Crystal; Symmetry; Functional; Result
In2SnBr6; #2; hybrid DFT (HSE06); theoretical E_gap 2.70 eV
Nb5S2(001) surface; #139; the study of adsorption in HSE06 (starting from r2SCAN's structures); E_ad of H using HSE06 0.37 eV
OsMo7Se16; #1; r2SCAN+rVV10; "shear modulus of elasticity 29 GPa; modulus of elasticity in tension 72 GPa"
Gd3Si2O8Br; #46; hybrid DFT (HSE06); theoretical E_gap 5.66 eV